DFT results

Task: estimate the r2SCAN meta-GGA result for cubic KBaFeH$_6$ [F-43m] (remark: the magnetic order is undecided).
Answer: total magnetic moment per atom 0.11 Bohr magnetons per atom

Q: What does r²SCAN+rVV10 give for tetragonal CuS$_2$ [P-42$_1$m]?
A: The total magnetic moment per atom is 0.00 Bohr magnetons per atom.

Task: estimate the r²SCAN+U result for orthorhombic SrV$_2$O$_5$ [Pmmn].
Answer: total magnetic moment per atom 0.00 Bohr magnetons per atom

Q: What does r2SCAN meta-GGA give for monoclinic Y$_2$HgO$_2$Cl$_4$ [P2$_1$]?
A: The total magnetic moment per atom is 0.00 Bohr magnetons per atom.

Q: What does r²SCAN+U+rVV10 give for KCoO2 [I-42d]?
A: The total magnetic moment per atom is 0.00 Bohr magnetons per atom.

Task: estimate the DFT (PBE) result for Li6OS2 [Fm-3m].
Answer: total magnetic moment per atom 0.00 Bohr magnetons per atom

Q: What does r²SCAN+D4 give for NO2Cl [P212121]?
A: The total magnetic moment per atom is 0.00 Bohr magnetons per atom.

Task: estimate the r²SCAN+U result for monoclinic KSrCoF$_6$ [Cm].
Answer: total magnetic moment per atom 0.00 Bohr magnetons per atom

Task: estimate the r²SCAN+rVV10 result for tetragonal UPdPt$_2$ [P4/mmm].
Answer: total magnetic moment per atom 0.56 Bohr magnetons per atom

Task: estimate the r2SCAN meta-GGA result for monoclinic LuHfTaO$_6$ [Pc].
Answer: total magnetic moment per atom 0.00 Bohr magnetons per atom

Task: estimate the r²SCAN+rVV10 result for tetragonal LiFeI$_4$ [I-4].
Answer: total magnetic moment per atom 0.00 Bohr magnetons per atom

Q: What does r2SCAN meta-GGA give for hexagonal NaTaO$_2$ [P6$_3$/mmc]?
A: The total magnetic moment per atom is 0.00 Bohr magnetons per atom.

Task: estimate the r2SCAN meta-GGA result for ZnNi3Fe2O8 [Cm].
Answer: total magnetic moment per atom 0.29 Bohr magnetons per atom

Task: estimate the DFT (PBE) result for Sr2ErRuO6 [P21/c] (remark: 4f moments left out).
Answer: total magnetic moment per atom 0.00 Bohr magnetons per atom

Q: What does r2SCAN meta-GGA give for rhombohedral NaLiMn$_3$As$_3$ [R3m] (remark: the magnetic order is undecided)?
A: The total magnetic moment per atom is 0.00 Bohr magnetons per atom.

Q: What does r²SCAN+rVV10 give for rhombohedral La$_2$CdS$_2$I$_4$ [R-3m]?
A: The total magnetic moment per atom is 0.00 Bohr magnetons per atom.

Task: estimate the DFT (PBE) result for Eu2SiS4 [P21/m].
Answer: total magnetic moment per atom 2.00 Bohr magnetons per atom

Q: What does r2SCAN meta-GGA give for tetragonal NaAlH$_4$ [I4$_1$/amd]?
A: The total magnetic moment per atom is 0.00 Bohr magnetons per atom.

Q: What does r²SCAN+rVV10 give for cubic TlSbO$_3$ [I4$_1$32]?
A: The total magnetic moment per atom is 0.00 Bohr magnetons per atom.

Q: What does HSE06 hybrid DFT give for YAlTeO6 [P312]?
A: The total magnetic moment per atom is 0.00 Bohr magnetons per atom.

Task: estimate the r²SCAN+rVV10 result for ZrTiTe4 [C2/m].
Answer: total magnetic moment per atom 0.00 Bohr magnetons per atom

Q: What does DFT (PBE) give for tetragonal Mg$_3$Au$_2$Ga$_4$ [I4/mmm]?
A: The total magnetic moment per atom is 0.00 Bohr magnetons per atom.

Q: What does DFT (PBE) give for monoclinic La$_2$(CN$_2$)$_3$ [C2/m]?
A: The total magnetic moment per atom is 0.00 Bohr magnetons per atom.

Q: What does r2SCAN meta-GGA give for rhombohedral W$_9$Os$_2$C$_7$ [R-3m]?
A: The total magnetic moment per atom is 0.00 Bohr magnetons per atom.

Q: What does HSE06 hybrid DFT give for tetragonal NaHF$_2$ [I4/mcm]?
A: The total magnetic moment per atom is 0.00 Bohr magnetons per atom.

Task: estimate the r²SCAN+rVV10 result for trigonal GaAlN$_2$ [P3m1].
Answer: total magnetic moment per atom 0.00 Bohr magnetons per atom

Q: What does r2SCAN meta-GGA give for orthorhombic Ca$_2$PdH$_4$ [Imm2]?
A: The total magnetic moment per atom is 0.00 Bohr magnetons per atom.

Task: estimate the r2SCAN meta-GGA result for hexagonal Mg$_2$Be$_3$Si [P6$_3$/mmc].
Answer: total magnetic moment per atom 0.00 Bohr magnetons per atom

Q: What does r²SCAN+U give for monoclinic MnTi$_2$Br$_6$ [C2/m]?
A: The total magnetic moment per atom is 0.00 Bohr magnetons per atom.

Task: estimate the r²SCAN+D4 result for monoclinic Y$_2$TeI$_4$ [P2$_1$/m].
Answer: total magnetic moment per atom 0.00 Bohr magnetons per atom

Q: What does r2SCAN meta-GGA give for HoO [Fm-3m] (remark: 4f moments left out)?
A: The total magnetic moment per atom is 0.00 Bohr magnetons per atom.

Q: What does r²SCAN+rVV10 give for tetragonal TaNbS [P4mm]?
A: The total magnetic moment per atom is 0.00 Bohr magnetons per atom.